SrAgAuAl2 (Imm2) by r²SCAN → atomic volume 22.1 A^3/atom
Y₂H₄S (R3̄m, No. 166) by r²SCAN → K0 91 GPa